Computed values

According to r²SCAN, RhNbO4 in P2/c has an effective electron mass at 2° to the [10−1] direction of 0.76 mₑ, a b-axis electron effective mass of 0.93 mₑ and an effective electron mass at 9° to the [101] direction of 1.5 mₑ.
At the r²SCAN+rVV10 level, C16H6Cl2N4 in P21/c shows an effective electron mass at 7° to the c direction of 1.9 mₑ, a CB effective mass me* at 7° from the a* direction of 6.0 mₑ and a b-axis electron effective mass of 14 mₑ.
At the r²SCAN+U+rVV10 level, NiMn2Cl6 in C2/m shows a b-axis electron effective mass of 2.5 mₑ and an effective electron mass at 2° to the c direction of 30 mₑ.
According to r²SCAN+rVV10, Sr8As5Br in I-4 has an ab-plane effective electron mass of 0.65 mₑ and a me*[001] of 0.17 mₑ.
At the r²SCAN level, CaSbF6 in R-3 shows an ab-plane effective electron mass of 5.7 mₑ and a me*[001] of 5.2 mₑ.
According to r²SCAN, orthorhombic CuNb2O6 has a b-axis electron effective mass of 4.5 mₑ, a me*[001] of 4.7 mₑ and an effective mass of electrons along the crystallographic a axis of 24 mₑ.
At the r²SCAN+U level, LiInVCl6 in P-31c shows an ab-plane effective electron mass of 1.2 mₑ and a me*[001] of 1.4 mₑ.
At the r²SCAN+rVV10 level, Rb2TeBr4F2 in C2/m shows a b-axis electron effective mass of 0.31 mₑ and an effective mass of electrons along the crystallographic a axis of 2.5 mₑ.
According to r²SCAN, Ca10Si3O12(SO4)3F2 in P-6 has an ab-plane effective electron mass of 0.54 mₑ and a me*[001] of 0.58 mₑ.
At the r²SCAN level, SrCuScSe3 in P2_1/m shows a b-axis electron effective mass of 0.35 mₑ, an effective mass of electrons along the crystallographic a axis of 0.52 mₑ and an electron effective mass perpendicular to the ab plane of 24 mₑ.
According to r²SCAN+rVV10, SrAgSb in P6_3/mmc has an ab-plane effective electron mass of 0.20 mₑ and a me*[001] of 1.1 mₑ.
At the r²SCAN level, K2ReH9 in P-62m shows an ab-plane effective electron mass of 4.4 mₑ and a me*[001] of 3.2 mₑ.